CH2NC(CH3)NC* on Ir(111) by optB88-vdW//rev-vdW-DF2 (remark: the same calculation in rev-vdW-DF2 missed its lab check) → formation energy taking CH4(g), NH3(g) and H2(g) as reference states 3.97 eV
NH2 adsorbed on Ru(0001) precovered with 2.9 tmm per nm², 1.02 nm² cell, tmm: trimethylenemethane by RPBE//rev-vdW-DF2 (remark: the same calculation in rev-vdW-DF2 missed its lab check on clean surfaces) → reaction energy of formation from gaseous NH3 and gaseous H2 0.61 eV, shift in adsorption energy vs. the clean surface (positive if weaker) 0.79 eV
an interstitial N2 molecule in amorphous InGaZnO4 of low density (5.53 g/cm³), at a site beside a void where it rests at charge 0 as an N2 molecule, with N bonded to no metal, and N bonded to no metal, Fermi level at the conduction band minimum, against N2 gas by DFT-HSE06 (remark: a learned potential made the glass; not checked against measurements; without dispersion; one site in one model; includes a lasting rearrangement of the glass) → formation energy at charge 0 0.67 eV
MoF adsorbed on Mo(321) by rev-vdW-DF2 (remark: this method missed its lab check) → reaction energy of formation from solid molybdenum, gaseous HF and gaseous H2 -1.18 eV